* a free-standing (010) film of 7 cation layers cut from polar orthorhombic (Pca21) HfO2, polar axis c, bare: r²SCAN+rVV10 (remark: not checked against measurements; the k-mesh can miss a band edge) electron affinity (from the bulk band edge, face with the higher vacuum level) 2.80 eV, electron affinity (from the bulk band edge, face with the lower vacuum level) 2.59 eV
* freestanding ZrO2 membrane with (101) faces and 8 cation layers, derived from the polar oIII polymorph (Pca2_1), polar axis along c, 1 NH3 adsorbed on each surface per 37 Å² cell: r²SCAN+rVV10 (remark: not checked against measurements; it may have no barrier to the lower form; sensitive to the arrangement of H; only metastable; the k-mesh can miss a band edge) electron affinity (from the bulk band edge, polarization's positive face) 1.72 eV, electron affinity (from the bulk band edge, polarization's negative face) 3.00 eV
* a free-standing (010) film of 6 cation layers cut from antipolar orthorhombic (Pbca) Hf0.5Zr0.5O2, indexed on a 10.0 × 5.2 × 5.1 Å cell, Hf and Zr in alternate planes, with 5 H2O taken up on each face per 51 Å² cell: r²SCAN+rVV10 (remark: not checked against measurements; some molecules are loosely bound and turn easily; sensitive to the arrangement of H; the k-mesh can miss a band edge) electron affinity (from the bulk band edge, face with the higher vacuum level) 1.58 eV, electron affinity (from the bulk band edge, face with the lower vacuum level) 1.38 eV